Calculated properties

Within r2SCAN meta-GGA, ScCoSb (Pnma) is found to have a largest atom-resolved magnetic moment of 1.23 μB, a magnetisation μ_0M of 0.21 T, an absolute DOS spin polarization at E_F of 8 % and a FM stabilisation energy against the most favourable competing order of 40 meV per magnetic atom.